Calculated properties

DFT-LDA predicts that TiFe2Al in P4/mmm has a near-Fermi-level density of states (DOS, window half-width ≈ 0.4 eV) of 1.007 states/eV per atom and a max. atomic spin moment ms of 0.370 μB.
r2SCAN meta-GGA gives a (001) slab of BaZnSn2 in Cmcm, #63 (thickness t = 9.5 Å) a surface energy σ of 0.60 J/m².
DFT-LDA gives a (11-20) slab of Na2ScO6I in R-3, #148 (thickness t = 8.2 Å) a theoretical VBM–CBM gap of 0.73 eV.
GGA-PBEsol predicts that BaMg2Ag2Ga2 in R-3m, #166 has a lowest zone-center optical phonon frequency (negative if imaginary) of 47.54 1/cm.
OFR2 gives La3Fe2B2N3 in I4/mmm a near-Fermi-level density of states (DOS, window half-width ≈ 0.2 eV) of 0.306 states/eV per atom, a spin polarization near the Fermi level of 1.91 % and a max. atomic spin moment ms of 1.830 μB.
r2SCAN meta-GGA gives La6CSb2 in Fm-3m, #225 a ΔEf of -0.70 eV per atom.
GGA-PBEsol gives a neutral Cu-on-Te antisite in Cu3VSe2Te2 in Cmm2 (32-atom cell) a cell spin magnetic moment of 1 μB and a max. atomic spin moment ms of 0.628 μB.
r2SCAN meta-GGA gives a thallium atom occupying a cadmium lattice site in CdZnSi2As4 in I-4, #82 (substitution level 1/5) a unit cell dimension a of 5.780 Å, a length of lattice vector c of 11.01 Å, a mean dopant–neighbour distance over the 4 closest atoms of 2.716 Å and a volumetric strain based on volume per atom of 1.265 %.
r2SCAN+D3(BJ)-ATM predicts that a (100) slab of K3OBr in P4/mbm, #127 (thickness t = 10.9 Å) has a surface energy σ of 0.37 J/m².
DFT-LDA gives a (100) slab of matlockite-type yttrium oxide chloride (thickness t = 5.8 Å) a theoretical lowest direct bandgap of 3.889 eV.
AM05 predicts that the (110) surface of Au5Cu3 in P4/mmm (6.0 Å film) (remark: doubtful) has a near-Fermi-level density of states (DOS, window half-width ≈ 0.2 eV) of 0.310 states/eV per atom.
GGA-PBEsol gives LaMgPd2Hg in F222, #22 a theoretical VBM–CBM gap of 0.00 eV.
GGA-PBEsol gives CsRbAg6Te3S in Cm a Debye temperature from elastic constants of 120.9 K.
MACE-MPA-0 (machine-learned potential) gives a neutral Nb-on-Sn antisite (site 1 of 2) in a sheet of NbSn3S8 (36-atom cell, from the pure elements) an E_form of -1.65 eV.
r2SCAN meta-GGA gives a neutral calcium vacancy defect (3-fold site) in Ca2S in R-3m, #166 (supercell size: 24 atoms) a near-Fermi-level density of states (DOS, window half-width ≈ 0.4 eV) of 0.391 states/eV per atom.
GGA-PBEsol gives a (001) slab of ZrTa8Nb2 in C2/m, #12 (thickness t = 7.1 Å) a near-Fermi-level density of states (DOS, window half-width ≈ 0.2 eV) of 1.140 states/eV per atom.